AgCo (110) [P4/nmm] (5.8 Å film) was studied in GGA-PBE, where its work function Φ equals 4.33 eV.
A neutral vacancy on the Se sublattice (V_Se) in a sheet of SeTeW (36-atom cell) was studied in r²SCAN (remark: doubtful), where its electron affinity (EA) equals 4.27 eV.
LaMnSi2 (001) [Cmcm] (4.0 Å film) was studied in r2SCAN+rVV10, where its magnetization M equals 0.96 μ_B/atom.
Within GGA-PBEsol, InGa3O6 [Cm] is found to have a lattice parameter a of 11.46 Å, a unit-cell parameter b of 3.174 Å, a unit-cell parameter c of 6.750 Å and a ∠(a, c) of the conventional cell of 108.6 °.
ordered Hf0.5Zr0.5Br4 [P2] was studied in rVV10 (remark: doubtful), where its m_h* (harmonic average over directions) equals 1.213 m_0.
Pb3Si3Sn2 (11-20) [P3m1] (6.6 Å film) was studied in GGA-PBE, where its mean nearest-neighbor separation equals 2.692 Å, its slab thickness d between the centres of the outermost atoms equals 5.344 Å and its shortest interatomic distance d_min equals 2.390 Å.
Within GGA-PBEsol, a neutral As-on-Ga antisite (site 2 of 8) in Ga8P3As3Sb2 [Pm] (32-atom cell) is found to have a computed HOMO-LUMO gap of 0.000 eV.
A freestanding sheet of AlBr2N2Nb [Pm] (2 layers) was studied in HSE06@PBE, where its computed electronic band gap equals 2.32 eV.
Within HSE06@PBE, BaS3Zr (11-20) [P3m1] (6.7 Å film) is found to have an electron affinity (EA) of 3.13 eV.
ordered LiTa0.5Nb0.5O3 [R3] was studied in HSE06@PBE, where its computed electronic band gap equals 5.44 eV.
In the lab, Si (Fd-3m) shows a bulk modulus of 98 GPa (diamond). diamond cubic Si [Fd-3m] was studied in GGA-PBEsol, where its K_0 equals 94 GPa.
As measured, O2Si (phase not stated) has an electron affinity of 0.9 eV. Within GGA-PBEsol, the (100) surface of low cristobalite (O2Si) (7.5 Å film) is found to have an electron affinity (EA) of 2.37 eV.
When bulk AlAs (zincblende, F-43m) is measured, the smallest direct gap is 3.14 eV (300 K, transmission). The (10-10) surface of wurtzite AlAs [P63mc] (3.5 Å film) was studied in LDA, where its computed E_g^dir equals 2.421 eV.
Within PBE+D3(BJ), a freestanding sheet of OSn [Pmn21] (1 layer) is found to have a cleavage energy of 0.39 J/m2.
Fe substituting for Zn (site 3 of 5) in MgZn5O6 [Cm] (20% Fe) was studied in rSCAN (remark: doubtful: the moment doesn't fit the electron count, so bands are partly filled on this k-mesh), where its computed largest gap near E_F equals 0.564 eV and its computed HOMO-LUMO gap equals 0.000 eV.
Within GGA-PBE, Zr2GeSi3 [C2/m] is found to have an E_f of -0.66 eV/atom.
Within r²SCAN, substitutional W on the Cr site (W_Cr) in Cl9Cr2Rb3 [P63/mmc] (1 in 4) is found to have a lattice parameter a of 7.056 Å, a unit-cell parameter c of 17.75 Å, an average of the 6 shortest interatomic distances from the doping site of 2.435 Å and a volume change per atom of 0.740 %.
Within GGA-PBEsol, Fe2NiPt (110) [Pmmm] (4.2 Å film) is found to have a work function Φ of 5.06 eV.
Within GGA-PBE, C7NNb8 [P-3m1] is found to have a volume of 11.2 Å3/atom.
Within LDA, ordered NiGe0.5Si0.5 (010) [Pmn21] (16.2 Å film) (remark: doubtful: it includes the strain energy of another functional's geometry) is found to have a γ_surf of 2.12 J/m2.
A neutral Sn-on-Pt antisite (Sn_Pt) in Pt2Se6Sn [P-3m1] (36-atom cell) was studied in r2SCAN+D3(BJ) (remark: doubtful: the average over energy may be far from the value at the Fermi level itself, and can even change the other way), where its density of states N(E) averaged over approximately E_F ± 0.4 eV equals 0.108 states/eV per atom.
Within MACE-MPA-0 (machine-learned potential), Ag2CoCu [P4mm] is found to have an E_f of 0.23 eV/atom.
Within rSCAN, a neutral Si-on-Ge antisite (Si_Ge) in ordered Ge1.5Si1.5N4 [P-6] (28-atom cell, from the pure elements) (remark: doubtful: it includes the strain energy of another functional's geometry) is found to have a defect formation enthalpy ΔH_f of -2.36 eV.
Within LDA, a freestanding sheet of S4SnZr [C2/m] (3 layers) is found to have a density of states N(E) averaged over approximately E_F ± 0.2 eV of 0.144 states/eV per atom.